First-principles data

According to rev-vdW-DF2, the reaction MoH2Cp2* → MoHCp2* + H* on Mo(110) precovered with 11.4 H per nm² (lateral cell area: 1.75 nm²) has an imaginary frequency of the transition state (magnitude, rigid slab) of 344 cm^-1 and a Bader charge on the adsorbate in the transition state (net) of -1.21 e.